First-principles data

Ba$_{3}$CaO$_{9}$Sb$_{2}$ (C2/c) | r²SCAN | energy offset between the first and second valence bands 0.00 eV
ScMgRhPt (F-43m) | r²SCAN | G-modulus 31.9 GPa | Young's modulus 89.0 GPa | Poisson's coefficient ν 0.40 | crystal density 9.53 g cm⁻³ | inverse volume compressibility 143 GPa | universal anisotropy 7.9